Calculated properties

- Al2Au2Zr (P4/nmm, no. 129): r2SCAN meta-GGA DOS at EF 0.37 per eV per atom
- Ga4Ir2Sc3 (C2/m, no. 12): r2SCAN meta-GGA DOS at EF 0.43 per eV per atom
- Co4Ba3Ge4 (I-43m, no. 217): r2SCAN meta-GGA DOS at EF 0.45 per eV per atom
- Hf5FeZn4 (P4/mmm): r2SCAN meta-GGA DOS at EF 0.37 per eV per atom
- YPd4CuZn2 (R-3m): r2SCAN meta-GGA DOS at EF 0.42 per eV per atom
- AuTi6As2 (P-62m, no. 189): r2SCAN meta-GGA DOS at EF 0.64 per eV per atom
- Co2V2Y (I4/mmm, no. 139): r2SCAN meta-GGA DOS at EF 0.73 per eV per atom
- GaZnYCa (F-43m, no. 216): r2SCAN meta-GGA DOS at EF 0.38 per eV per atom